Calculated properties

| crystal | symmetry | system | theory | remark | result |
|---|---|---|---|---|---|
| NpLi₃O₄ | Fmmm | - | SevenNet-l3i5 (machine-learned potential) | - | mean atomic volume 10.6 A^3/atom |
| Mo₈Nb | I4/mmm | - | MACE-MPA-0 (machine-learned potential) | - | softest optical mode frequency at q = 0 (negative if unstable) 137.1 1/cm |
| GaIn₂Mg₃Sr₃ | P6̄2m | constrained to the Ca₃Mg₃In₂Ga lattice | SOGGA | doubtful | near-Fermi-level density of states (DOS, window half-width ≈ 0.2 eV) 0.598 states/eV per atom |
| Ge₂TeSe₆ | C2/m | - | r2SCAN+rVV10 | - | mean atomic volume 24.6 A^3/atom |
| W2Se3I2Br2 | P1 | - | r2SCAN+rVV10 | - | E_f -0.21 eV atom⁻¹ |
| RaCaScBiO6 | F-43m | - | PET-MAD-S 1.6 (machine-learned potential) | without LO-TO splitting | maximum zone-center phonon frequency (no LO-TO splitting) 731 1/cm |
| HgCd₃S₂Te₂ | Pm | - | PBE0 | - | calculated VBM–CBM gap 1.21 eV |
| SiAl₂C | R3̄m | - | HISS | - | calculated VBM–CBM gap 0.00 eV |